{"compound": "beryllium nitride", "space_group": "Cmc2_1", "measured": "Be3N2 (cubic, Ia-3): density 2.71 g/cm³", "method": "r2SCAN meta-GGA", "theoretical density [g/cm3]": 1.75, "E_compound − E_competing phases [meV/atom]": 219, "E_coh [eV/atom]": 5.19}